We ran r2SCAN meta-GGA on a (011)-oriented Zn2WO4 surface (space group No. 44) (remark: may be polar) and found that its surface energy is 1.36 J/m2.